Ag₂MnF₆ (space group C2/m) by r2SCAN+U (remark: has imaginary modes; without LO-TO splitting) -> top optical phonon 583 cm-1
Sr₂Zn₃O₅ (space group Immm) by r2SCAN meta-GGA (remark: has imaginary modes; without LO-TO splitting) -> top optical phonon 610 cm-1
Ag₃NbS₄ (space group P4̄3m) by r2SCAN+rVV10 (remark: without LO-TO splitting) -> top optical phonon 386 cm-1
BaCaTiO₄ (space group P2₁/m) by r2SCAN meta-GGA (remark: has imaginary modes; without LO-TO splitting) -> top optical phonon 803 cm-1